Calculated properties

We ran DFT (r2SCAN) on an O atom (bonded to 3 Ga; 3.10 Å from the defect) at an O vacancy holding one H (charge +1; as H on metal; the missing O was bonded to 3 Ga; nearest metals Ga at 1.9 Å, Ga at 1.9 Å, Ga at 2.2 Å, Ga at 3.2 Å and Ga at 3.4 Å) in amorphous Ga2O3 (remark: not checked against measurements; a learned potential made the glass; without the cell's charged background, about 0.2 eV higher per unit of positive charge; with the core hole its sign may differ) and found that its initial-state O 1s core-level shift (CLS) from the mean O binding energy in the defect-free film is 0.68 eV and its initial-state O 1s core-level shift (CLS) from the same atom's binding energy in the pristine structure is 0.32 eV.

When an O atom (of a hydroxyl; neighbours In at 2.13 Å (which has 5 O), Zn at 2.25 Å (4 O), In at 2.28 Å (6 O); H at 1.018 Å; 1.02 Å from the defect) at interstitial H (charge +1; as a hydroxyl; nearest metals In at 2.5 Å, In at 2.6 Å, Zn at 2.7 Å, In at 2.8 Å and Zn at 2.9 Å) in amorphous ternary oxide containing indium and zinc in a mole ratio of 2 to 1 is calculated with DFT (r2SCAN) (remark: not checked against measurements; a learned potential made the glass; without the cell's charged background, about 0.2 eV higher per unit of positive charge; with the core hole its sign may differ), the initial-state O 1s core-level shift (CLS) from the mean O binding energy in the defect-free film is 0.87 eV and the initial-state O 1s core-level shift (CLS) from the same atom's binding energy in the pristine structure is 1.03 eV.

When an O atom (bonded to 3 In; 3.64 Å from the defect) at an O vacancy holding one H (charge +1; as H on metal; the missing O was bonded to 2 In and 1 Ga; nearest metals In at 1.9 Å, Ga at 2.0 Å, In at 2.5 Å, In at 3.4 Å and In at 3.4 Å) in amorphous ternary oxide containing indium and gallium in a mole ratio of 2 to 1 is calculated with DFT (r2SCAN) (remark: not checked against measurements; a learned potential made the glass; without the cell's charged background, about 0.2 eV higher per unit of positive charge; with the core hole its sign may differ), the initial-state O 1s core-level shift (CLS) from the mean O binding energy in the defect-free film is -0.37 eV and the initial-state O 1s core-level shift (CLS) from the same atom's binding energy in the pristine structure is -0.01 eV.

We ran DFT (r2SCAN) on an O atom (neighbours Zn at 1.90 Å (which has 3 O), Zn at 2.02 Å (4 O), Zn at 2.09 Å (4 O), In at 2.24 Å (5 O); 2.25 Å from the defect) at an O vacancy holding one H (charge +1; as H on metal; the missing O was bonded to 4 Zn; nearest metals Zn at 1.9 Å, Zn at 2.0 Å, Zn at 2.1 Å, Zn at 2.1 Å and Zn at 3.5 Å) in amorphous ternary oxide containing indium and zinc in a mole ratio of 1 to 5 (remark: not checked against measurements; a learned potential made the glass; without the cell's charged background, about 0.2 eV higher per unit of positive charge; with the core hole its sign may differ) and found that its initial-state O 1s core-level shift (CLS) from the mean O binding energy in the defect-free film is 0.36 eV and its initial-state O 1s core-level shift (CLS) from the same atom's binding energy in the pristine structure is 0.53 eV.